One impact of a neutral 25 eV Ar atom on tetragonal α-cristobalite SiO<sub>2</sub>(101) with single silanols (4.9 per square nanometre) and 2.5 added HCl per square nanometre (incident along the normal, aimed at a point 0.1 Å from the highest Si atom, on a line that passes 1.16 Å from H 0.5 Å above the top and 0.81 Å from O 0.1 Å below the top, slab at 0 K, at the moment of the greatest force on the projectile) was studied in HSE06 on r²SCAN geometries (remark: not checked against measurements; one trajectory, not a mean), where its relative potential energy (reference: substrate at rest, projectile far from the surface) equals 7.07 eV.